r²SCAN gives the In5NP2As2 (010) surface in Cm (8.2 Å film) an ionization energy of 5.31 eV.

GGA-PBEsol predicts that V2Te3 in R-3c has a density of states within about 0.4 eV of the Fermi level of 0.753 states/eV per atom and a largest spin moment on one atom of 1.507 μB.

MEAM (force field) predicts that Mn2Fe5Co in P-6m2 has a shear modulus (Hill average) of 47.10 GPa, a Young's modulus (Hill average) of 129.4 GPa, an elastic constant C11 of 237.5 GPa, an elastic constant C12 of 145.5 GPa, an elastic constant C13 of 123.0 GPa and an elastic constant C33 of 276.5 GPa.

CAM-B3LYP gives Zn3S2Se in P31m a calculated widest gap near the Fermi level of 5.610 eV and a calculated gap between filled and empty levels of 5.610 eV.

r²SCAN predicts that the LaY3Ag2 (110) surface in P4/mmm (7.6 Å film) has a density of states within about 0.2 eV of the Fermi level of 1.254 states/eV per atom.

GGA-PBEsol gives YNbAsO in P4/nmm a lowest optical phonon at the zone centre (negative if imaginary) of 73.48 cm⁻¹.

HSE03 predicts that Ge2Bi3SbSe8 in Pm has a calculated band gap of 0.38 eV.

SCAN+rVV10 gives ordered Li2RhAl0.75Ga0.25 in P-43m (remark: doubtful) an extinction coefficient at 589 nm of 3.897.

BLYP gives the (001) surface of Ca2WO5 in C2 (16.1 Å film) an electron affinity of 1.37 eV.

HSE predicts that the Cd2HgS2Te (100) surface in Imm2 (12.9 Å film) has a mean distance to the nearest neighbour of 2.560 Å, a distance between the film's outermost nuclei of 11.71 Å and a shortest distance between two atoms of 2.435 Å.

DFT-LDA predicts that neutral antisite Se on the S sublattice in ordered PbS0.5Se0.5 in P4/mmm (32-atom cell) has a calculated gap between filled and empty levels of 0.074 eV.

GGA-PBEsol gives NaLi2TeF in P4/mmm an elastic Debye temperature of 340.1 K.

GGA-PBEsol gives TaNbAs2Se2 in C2/c a volume of 18.4 Å³/atom.

HSE predicts that the Au2Al (001) surface in Pnma (13.3 Å film) has a calculated band gap of 0.00 eV. When bulk Au2Al (phase not stated) is measured, the band gap is 0 eV (metallic, no gap).

HSE predicts that the (11-20) surface of Fe5Pt in R-3m (3.9 Å film) (remark: not the ground state; doubtful: it includes the strain energy of another functional's geometry) has a surface energy of 0.86 J/m2.

DFT-LDA gives a neutral Cl interstitial in RbNiInCl6 in P312 (27-atom cell) a net spin moment of the cell of 5 μB and a largest spin moment on one atom of 1.286 μB.